Calculated properties

ordered In₀.₅Al₀.₅Se (No. 160), (11-20) face, t_film = 3.7 Å by PBEsol → ionization potential 5.63 eV
PtSr₂I (No. 11), (100) face, t_film = 12.3 Å by HSE06 (remark: doubtful) → density of states within about 0.2 eV of the Fermi level 0.278 states/eV per atom
YRh2Zn3 (P6/mmm), Al substituting for Zn, 1 in 18 by WC → density of states within about 0.4 eV of the Fermi level 0.646 states/eV per atom
Al₅Ga₃N₇P (No. 156), point defect Sc_Al (site 1 of 5), 1-in-15 replacement by r²SCAN+D3(BJ)-ATM → theoretical gap between filled and empty levels 0.000 eV
IrBa (No. 194), (11-20) face, t_film = 5.3 Å by r²SCAN+SOC (remark: doubtful) → work function 1.65 eV
HfS₂Br₂, atomically thin sheet by TASK → ionization potential 6.38 eV
InGaZnO4 (R3m), Fe substituting for In, 1 in 4 by r²SCAN+rVV10 → substitution energy 1.07 eV
MgNiO3 (R-3), neutral O vacancy, 40-atom cell, from the pure elements by HSE06 (remark: doubtful: it includes the strain energy of another functional's geometry) → defect formation energy 1.12 eV
linzhiite (FeSi₂), point defect Ga_Si, 1-in-16 replacement by PBEsol → substitution energy 0.33 eV
A15 V₃Ge (No. 223), point defect Cd_Ge, 1-in-8 replacement by HSE06 (remark: doubtful: it includes the strain energy of another functional's geometry) → substitution energy 3.14 eV
Fr3Bi, (110) film, about 10 Å thick, with Cs for the outermost Fr by PBEsol → mean distance to the nearest neighbour 3.921 Å, height between the outermost atoms 7.476 Å, distance from a replaced site to the nearest atom of the rest of the film 3.926 Å
Ir2Co4Pt (Imm2), (100) surface, 6.5 Å film by PBEsol → density of states within about 0.2 eV of the Fermi level 1.361 states/eV per atom, spin polarisation near the Fermi level -24.19 %, largest spin moment on one atom 1.901 μB